rhombohedral Cs₂Ni₂C₆O₁₅ (space group No. 167) | r2SCAN+U | E_f: -1.57 eV per atom